Calculations on the gas-phase dissociative electron attachment e⁻ + SiF(OMe)2 → Si(OMe)2 + F⁻ with ωB97M-V//ωB97X-D3(BJ) (remark: not checked against measurements) yield a thermodynamic threshold (T = 0 K) of 1.02 eV.
With ωB97M-V//ωB97X-D3(BJ), we obtain for the gas-phase dissociative electron attachment e⁻ + ZnMe2(NMe3) → ZnMe(NMe3) + CH3⁻ (remark: not checked against measurements) a thermodynamic threshold (T = 0 K) of 3.16 eV.
With PBE0-D3(BJ)//ωB97X-D3(BJ), we obtain for the gas-phase dissociative electron attachment e⁻ + LaEtCl2 → LaEtCl + Cl⁻ (remark: not checked against measurements) a thermodynamic threshold (T = 0 K) of 1.80 eV.
Calculations on the ion-pair process e⁻ + C₂HCl₃ → [CCl₂]⁻ + [CHCl]⁺ + e⁻ (gas phase) (parent molecule: trichloroethylene) with B2GP-PLYP-D3(BJ)//ωB97X-D3(BJ) (remark: not checked against measurements) yield a thermodynamic threshold (T = 0 K) of 13.28 eV.
With r2SCAN-D4//ωB97X-D3(BJ), we obtain for the gas-phase dissociative electron attachment e⁻ + BF2(NH2) → BF(NH2) + F⁻ (remark: not checked against measurements) a thermodynamic threshold (T = 0 K) of 3.83 eV.
With r2SCAN-D4//ωB97X-D3(BJ), we obtain for the BCl₂⁺ + NCO⁻ channel in the electron-impact ion-pair dissociation of gas-phase BCl₂(NCO) (remark: not checked against measurements) a thermodynamic threshold (T = 0 K) of 9.58 eV.
Calculations on the gas-phase dissociative ionization e⁻ + SnEt4 → SnEt3 + C2H5⁺ + 2 e⁻ with B2GP-PLYP-D3(BJ)//ωB97X-D3(BJ) (remark: not checked against measurements) yield a thermodynamic threshold (T = 0 K) of 10.82 eV.
Calculations on the gas-phase dissociative electron attachment e⁻ + ScMe2(OH) → ScMe2 + OH⁻ with CCSD(T)//ωB97X-D3(BJ) (remark: not checked against measurements) yield a thermodynamic threshold (T = 0 K) of 3.96 eV.
Calculations on the gas-phase dissociative electron attachment e⁻ + GeMe3(iPr) → GeMe2(iPr)⁻ + CH3 with PBE0-D3(BJ)//ωB97X-D3(BJ) (remark: not checked against measurements) yield a thermodynamic threshold (T = 0 K) of 2.14 eV.
Calculations on the gas-phase dissociative electron attachment e⁻ + AlMe2(NCO) → AlMe(NCO)⁻ + CH3 with ωB97M-V//ωB97X-D3(BJ) (remark: not checked against measurements) yield a thermodynamic threshold (T = 0 K) of 2.06 eV.
With r2SCAN-D4//ωB97X-D3(BJ), we obtain for the gas-phase dissociative ionization e⁻ + Y(EtCp) → Y + EtCp⁺ + 2 e⁻ (remark: not checked against measurements; a ground state's spin is unsure; an atom's spin-orbit lowering may be too small) a thermodynamic threshold (T = 0 K) of 11.38 eV.
Calculations on the formation of NF₂⁻ and neutral NF₂ by electron attachment to gas-phase N₂F₄ (parent molecule: tetrafluorohydrazine) with r2SCAN-D4//ωB97X-D3(BJ) (remark: not checked against measurements) yield a thermodynamic threshold (T = 0 K) of -0.26 eV.
With CCSD(T)//ωB97X-D3(BJ), we obtain for the gas-phase dissociative electron attachment e⁻ + BHMe → BH⁻ + CH3 (remark: not checked against measurements) a thermodynamic threshold (T = 0 K) of 3.32 eV.
With CCSD(T)//ωB97X-D3(BJ), we obtain for the gas-phase dissociative ionization e⁻ + CHF2CHF2 → CHF2CF2 + H⁺ + 2 e⁻ (parent molecule: 1,1,2,2-tetrafluoroethane) a thermodynamic threshold (T = 0 K) of 18.02 eV.
With PBE0-D3(BJ)//ωB97X-D3(BJ), we obtain for dissociative ionization of gaseous Mo(C₂H₄)(CO)₂ to Mo(C₂H₄)(CO)⁺ + CO + 2e⁻ by electron impact (remark: not checked against measurements; a ground state's spin is unsure) a thermodynamic threshold (T = 0 K) of 8.82 eV.
Calculations on the gas-phase ion-pair formation e⁻ + InMe(CF3) → InMe⁺ + CF3⁻ + e⁻ with CCSD(T)//ωB97X-D3(BJ) (remark: not checked against measurements) yield a thermodynamic threshold (T = 0 K) of 6.80 eV.
With B2GP-PLYP-D3(BJ)//ωB97X-D3(BJ), we obtain for the gas-phase dissociative ionization e⁻ + SnMe3(SiMe3) → SnMe3⁺ + SiMe3 + 2 e⁻ (remark: not checked against measurements) a thermodynamic threshold (T = 0 K) of 9.27 eV.
With r2SCAN-D4//ωB97X-D3(BJ), we obtain for the gas-phase dissociative ionization e⁻ + ZrCpH2 → ZrH2 + Cp⁺ + 2 e⁻ (remark: not checked against measurements) a thermodynamic threshold (T = 0 K) of 12.65 eV.
Calculations on the gas-phase dissociative ionization e⁻ + Ta(CH2Ph)Cl4 → Ta(CH2Ph)Cl3 + Cl⁺ + 2 e⁻ with B2GP-PLYP-D3(BJ)//ωB97X-D3(BJ) (remark: not checked against measurements) yield a thermodynamic threshold (T = 0 K) of 16.79 eV.
Calculations on the gas-phase reaction e + PHF₂ → PF₂ + H⁺ + 2e with CCSD(T)//ωB97X-D3(BJ) (remark: not checked against measurements) yield a thermodynamic threshold (T = 0 K) of 16.78 eV.
With B2GP-PLYP-D3(BJ)//ωB97X-D3(BJ), we obtain for the gas-phase ion-pair formation e⁻ + GeH2MeCl → GeHMeCl⁺ + H⁻ + e⁻ (remark: not checked against measurements) a thermodynamic threshold (T = 0 K) of 10.32 eV.
With PBE0-D3(BJ)//ωB97X-D3(BJ), we obtain for dissociative electron capture by gaseous PO₂H to give P(O)H + O⁻ (remark: not checked against measurements) a thermodynamic threshold (T = 0 K) of 4.40 eV.
With ωB97M-V//ωB97X-D3(BJ), we obtain for the gas-phase dissociative ionization e⁻ + MoO2Cl(OiPr) → MoOCl(OiPr) + O⁺ + 2 e⁻ (remark: not checked against measurements) a thermodynamic threshold (T = 0 K) of 19.84 eV.
Calculations on the gas-phase dissociative ionization e⁻ + GeH3(OMe) → GeH2(OMe) + H⁺ + 2 e⁻ with B2GP-PLYP-D3(BJ)//ωB97X-D3(BJ) (remark: not checked against measurements) yield a thermodynamic threshold (T = 0 K) of 17.03 eV.
With B2GP-PLYP-D3(BJ)//ωB97X-D3(BJ), we obtain for dissociative electron attachment to gas-phase Rh(NH₂)₂ producing Rh(NH₂)⁻ and NH₂ (remark: not checked against measurements) a thermodynamic threshold (T = 0 K) of 2.25 eV.
With PBE0-D3(BJ)//ωB97X-D3(BJ), we obtain for dissociative electron attachment to gas-phase SnH₃(NCO) producing SnH₃⁻ and NCO (remark: not checked against measurements) a thermodynamic threshold (T = 0 K) of 2.00 eV.
Calculations on the gas-phase ion-pair formation e⁻ + SiI(OMe) → Si(OMe)⁺ + I⁻ + e⁻ with r2SCAN-D4//ωB97X-D3(BJ) (remark: not checked against measurements) yield a thermodynamic threshold (T = 0 K) of 6.54 eV.
Calculations on the gas-phase reaction e + IrClBr → IrCl + Br⁺ + 2e with r2SCAN-D4//ωB97X-D3(BJ) (remark: not checked against measurements; includes a large, rough spin-orbit shift) yield a thermodynamic threshold (T = 0 K) of 15.50 eV.
Calculations on the gas-phase reaction e + SiHBr₂ → SiBr₂ + H⁺ + 2e with ωB97M-V//ωB97X-D3(BJ) (remark: not checked against measurements) yield a thermodynamic threshold (T = 0 K) of 15.34 eV.
With ωB97M-V//ωB97X-D3(BJ), we obtain for dissociative ionization of gaseous InCl₂(NSi₂H₆) to InCl₂⁺ + NSi₂H₆ + 2e⁻ by electron impact (remark: not checked against measurements) a thermodynamic threshold (T = 0 K) of 11.31 eV.
With PBE0-D3(BJ)//ωB97X-D3(BJ), we obtain for the gas-phase dissociative ionization e⁻ + HfCl3(StBu) → HfCl2(StBu) + Cl⁺ + 2 e⁻ (remark: not checked against measurements) a thermodynamic threshold (T = 0 K) of 18.23 eV.
Calculations on the gas-phase dissociative electron attachment e⁻ + TaEtCl → TaCl + C2H5⁻ with PBE0-D3(BJ)//ωB97X-D3(BJ) (remark: not checked against measurements; a ground state's spin is unsure) yield a thermodynamic threshold (T = 0 K) of 3.64 eV.